DFT results

At the r²SCAN+U level, a randomly mixed alloy of Ni0.25Mn0.75TiO3 (R-3) shows a mean nearest-neighbour Ni–O distance of 2.11 Å and a mean nearest-neighbour Mn–O distance of 2.18 Å. According to DFT (r2SCAN), a randomly mixed alloy of (Lu0.125Gd0.875)2O3 (Ia-3) has a mean nearest-neighbour Lu–O distance of 2.25 Å and a mean nearest-neighbour Gd–O distance of 2.32 Å. At the DFT (r2SCAN) level, a randomly mixed alloy of Cu2HgGe0.4Sn0.6S4 (I-42m) shows a mean nearest-neighbour Ge–S distance of 2.27 Å and a mean nearest-neighbour Sn–S distance of 2.44 Å. According to r²SCAN+rVV10, a random alloy of Ca4Bi0.467As1.533O (I4/mmm) has a mean nearest-neighbour Ca–Bi distance of 3.26 Å and a mean nearest-neighbour Ca–As distance of 3.16 Å. At the DFT (r2SCAN) level, a randomly mixed alloy of La0.375Bi0.625VO4 (I41/amd) shows a mean nearest-neighbour La–O distance of 2.50 Å and a mean nearest-neighbour Bi–O distance of 2.46 Å. According to DFT (r2SCAN), a randomly mixed alloy of Sc0.5In0.5NbO4 (P2/c) has a mean nearest-neighbour Sc–O distance of 2.13 Å and a mean nearest-neighbour In–O distance of 2.17 Å. At the DFT (r2SCAN) level, a randomly mixed alloy of ZnO0.969S0.031 (F-43m) shows a mean nearest-neighbour Zn–O distance of 1.97 Å and a mean nearest-neighbour Zn–S distance of 2.25 Å. According to r²SCAN+rVV10, a randomly mixed alloy of Sn(S0.7435O0.2565)2 (P-3m1) has a mean nearest-neighbour Sn–S distance of 2.55 Å and a mean nearest-neighbour Sn–O distance of 2.14 Å. According to DFT (r2SCAN), a randomly mixed alloy of V3Ge0.75Al0.25 (Pm-3n) has a mean nearest-neighbour V–Ge distance of 2.66 Å and a mean nearest-neighbour V–Al distance of 2.68 Å. According to r²SCAN+rVV10, a randomly mixed alloy of Al0.867Mn0.133Sb (F-43m) has a mean nearest-neighbour Al–Sb distance of 2.67 Å and a mean nearest-neighbour Mn–Sb distance of 2.68 Å. At the DFT (r2SCAN) level, a randomly mixed alloy of MgZnO (93.8% Mg) (Fm-3m) shows a mean nearest-neighbour Mg–O distance of 2.10 Å and a mean nearest-neighbour Zn–O distance of 2.13 Å. According to DFT (r2SCAN), a randomly mixed alloy of Cr0.5Zr0.5B2 (P6/mmm) has a mean nearest-neighbour Cr–B distance of 2.43 Å and a mean nearest-neighbour Zr–B distance of 2.48 Å. At the r²SCAN+rVV10 level, a randomly mixed alloy of InGaAs (75.6% In) (F-43m) shows a mean nearest-neighbour In–As distance of 2.63 Å and a mean nearest-neighbour Ga–As distance of 2.48 Å. According to DFT (r2SCAN), a randomly mixed alloy of (V0.75Nb0.25)2GaC (P63/mmc) has a mean nearest-neighbour V–C distance of 2.03 Å and a mean nearest-neighbour Nb–C distance of 2.15 Å. At the DFT (r2SCAN) level, a random alloy of Ni3Ge0.75Ga0.25 (Pm-3m) shows a mean nearest-neighbour Ni–Ge distance of 2.50 Å and a mean nearest-neighbour Ni–Ga distance of 2.50 Å. At the DFT (r2SCAN) level, a randomly mixed alloy of Ca0.25Ce0.75Rh2 (Fd-3m) shows an average first-neighbour Ca–Ca interatomic distance of 3.17 Å, a mean nearest-neighbour Ca–Ce distance of 3.26 Å, a mean nearest-neighbour Ca–Rh distance of 3.14 Å, an average first-neighbour Ce–Ce interatomic distance of 3.28 Å and a mean nearest-neighbour Ce–Rh distance of 3.12 Å. At the DFT (r2SCAN) level, a randomly mixed alloy of RuSi0.5Zr0.5 (Pm-3m) shows a mean nearest-neighbour Ru–Si distance of 2.64 Å and a mean nearest-neighbour Ru–Zr distance of 2.73 Å. At the DFT (r2SCAN) level, a randomly mixed alloy of Ba2LaNb0.75Bi0.25O6 (C2/m) shows a mean nearest-neighbour Nb–O distance of 2.01 Å and a mean nearest-neighbour Bi–O distance of 2.10 Å. According to DFT (r2SCAN), a randomly mixed alloy of Pd4S0.75Se0.25 (P-421c) has a mean nearest-neighbour Pd–S distance of 2.42 Å and a mean nearest-neighbour Pd–Se distance of 2.49 Å. At the DFT (r2SCAN) level, a randomly mixed alloy of InTa0.5Nb0.5O4 (P2/c) shows a mean nearest-neighbour Ta–O distance of 2.00 Å and a mean nearest-neighbour Nb–O distance of 2.01 Å. According to DFT (r2SCAN), a random alloy of Fe0.25Mn0.75B4 (Pnnm) has a mean nearest-neighbour Fe–B distance of 2.14 Å and a mean nearest-neighbour Mn–B distance of 2.14 Å. According to r²SCAN+rVV10, a randomly mixed alloy of Sn(Se0.8705Te0.1295)2 (P-3m1) has a mean nearest-neighbour Sn–Se distance of 2.72 Å and a mean nearest-neighbour Sn–Te distance of 2.90 Å. At the r²SCAN+U level, a random alloy of Ti1.5In0.5O3 (R-3c) shows a mean nearest-neighbour Ti–O distance of 2.08 Å and a mean nearest-neighbour In–O distance of 2.18 Å. At the r²SCAN+U level, a random alloy of LaV0.875Ti0.125O3 (Pnma) shows a mean nearest-neighbour V–O distance of 2.02 Å and a mean nearest-neighbour Ti–O distance of 1.96 Å. At the r²SCAN+rVV10 level, a randomly mixed alloy of ZnSn(As0.104P0.896)2 (I-42d) shows a mean nearest-neighbour Zn–As distance of 2.45 Å, a mean nearest-neighbour Zn–P distance of 2.37 Å, a mean nearest-neighbour Sn–As distance of 2.59 Å and a mean nearest-neighbour Sn–P distance of 2.52 Å. At the DFT (r2SCAN) level, a randomly mixed alloy of Ca2Ga0.214Al1.786O5 (Ima2) shows a mean nearest-neighbour Ga–O distance of 1.96 Å and a mean nearest-neighbour Al–O distance of 1.87 Å. At the DFT (r2SCAN) level, a randomly mixed alloy of CuAl0.5Rh0.5O2 (R-3m) shows a mean nearest-neighbour Al–O distance of 1.92 Å and a mean nearest-neighbour Rh–O distance of 2.04 Å. At the r²SCAN+U level, a randomly mixed alloy of Sr2Cr0.25Al0.75TaO6 (Fm-3m) shows a mean nearest-neighbour Cr–O distance of 1.96 Å and a mean nearest-neighbour Al–O distance of 1.92 Å. At the DFT (r2SCAN) level, a randomly mixed alloy of Sn0.5Ti0.5O2 (P42/mnm) shows a mean nearest-neighbour Sn–O distance of 2.05 Å and a mean nearest-neighbour Ti–O distance of 1.98 Å. According to DFT (r2SCAN), a random alloy of Pb0.75Rh0.25O2 (P42/mnm) has a mean nearest-neighbour Pb–O distance of 2.17 Å and a mean nearest-neighbour Rh–O distance of 2.00 Å. According to DFT (r2SCAN), a randomly mixed alloy of Cu2Zn0.125Mg0.875SiS4 (Pmn21) has a mean nearest-neighbour Zn–S distance of 2.37 Å and a mean nearest-neighbour Mg–S distance of 2.46 Å. At the DFT (r2SCAN) level, a randomly mixed alloy of Fe0.25Co0.75Si (P213) shows an average first-neighbour Fe–Fe interatomic distance of 2.72 Å, a mean nearest-neighbour Fe–Co distance of 2.70 Å, a mean nearest-neighbour Fe–Si distance of 2.36 Å, an average first-neighbour Co–Co interatomic distance of 2.70 Å and a mean nearest-neighbour Co–Si distance of 2.36 Å.